Computed values

Compound & Space group & Theory & Density of states at the Fermi level [per eV per atom] \\
\hline
tetragonal PtZrLa & No. 129 & r2SCAN & 0.78 \\
tetragonal ZnPtZr6 & No. 139 & r2SCAN & 0.71 \\
PbTa3S6 & P63/mcm & r2SCAN & 0.26 \\
orthorhombic Rh6FeCr5 & No. 71 & r2SCAN & 0.98 \\
Hf2TiNbO & P4/mmm & r2SCAN & 0.73 \\
rhombohedral Zn7V6 & No. 166 & r2SCAN & 0.52 \\
rhombohedral Pt8MgY3 & No. 160 & r2SCAN & 0.42 \\
orthorhombic CuNiZrHf & No. 38 & r2SCAN & 0.73 \\
monoclinic IrTa & No. 11 & r2SCAN & 0.57 \\
orthorhombic Bi6Ga2Sr5 & No. 55 & r²SCAN+rVV10 & 0.073 \\
tetragonal GaMoIr2 & No. 123 & r2SCAN & 0.35 \\
hexagonal In3AgPdNiGd3 & No. 174 & r2SCAN & 0.68 \\
orthorhombic Pt3Ca2 & No. 64 & r2SCAN & 0.26 \\
tetragonal Ga8CoEr2 & No. 123 & r2SCAN & 0.32 \\
TaNbSi2As2 & P4mm & r2SCAN & 0.22 \\
rhombohedral IrSi64 & No. 166 & r2SCAN & 0.14 \\
rhombohedral Ti3MnCu2S8 & No. 166 & r2SCAN & 0.29 \\
tetragonal AuPd3Am2Si4 & No. 115 & r2SCAN & 0.61 \\
PdCuAg & C2/m & r2SCAN & 0.29 \\
Zr3Ir & Cmcm & r2SCAN & 1.11 \\
La2Ag3Al & Fmmm & r2SCAN & 0.80 \\
CuZnTe2 & R3m & r²SCAN+rVV10 & 0.45 \\
WNi2Rh & Pnma & r2SCAN & 0.63 \\
hexagonal RhZr6Sb2 & No. 189 & r2SCAN & 0.63 \\
orthorhombic Ru2MnCr & No. 38 & r2SCAN & 0.67 \\
tetragonal Pt9Co2Fe & No. 123 & r2SCAN & 0.72 \\
tetragonal Zn2Ni5Ti & No. 139 & r2SCAN & 0.65 \\
rhombohedral Y8Ge3CTe4 & No. 166 & r²SCAN+rVV10 & 0.078 \\
tetragonal MnMo4SiB2 & No. 140 & r2SCAN & 0.53 \\
cubic NbTi7N8 & No. 225 & r2SCAN & 0.40 \\
LaYAu & Amm2 & r2SCAN & 0.78 \\
TiTaNb6 & Amm2 & r2SCAN & 1.38 \\